compound & space group & theory & result \\
\hline
alpha-Al$_3$Y & - & DFT-r2SCAN & magnetization M 0.00 μ_B/atom \\
(100)-oriented orthorhombic KPtSb$_2$ surface & #63 & r2SCAN+rVV10 & specific surface energy 0.52 J m⁻² \\
L12 Al$_3$Lu & #221 & DFT-r2SCAN & mass density 5.91 g cm⁻³; ΔE vs. competing phases -42 meV atom⁻¹; cohesion energy 4.23 eV per atom; DOS at E$_F$ 0.28 per eV per atom \\
tetragonal CrGaNiO$_4$ & #91 & DFT-HSE06 & theoretical minimum direct band gap 4.55 eV; theoretical E$_g$^SOC 4.46 eV \\